DFT results

Compound; Space group; Method; net magnetic moment μ [μ_B/atom]
MgFe3O5 (magnesium iron oxide); No. 63; r²SCAN+U; 0.00